According to MACE-MPA-0 (machine-learned potential), TaNbCN in P3m1 has an average volume per atom of 11 Å^3/atom. At the DFT-PBE level, AuCuSn2 in P-6m2 shows a unit cell dimension a of 4.310 angstrom and a c-axis lattice parameter of 10.70 angstrom.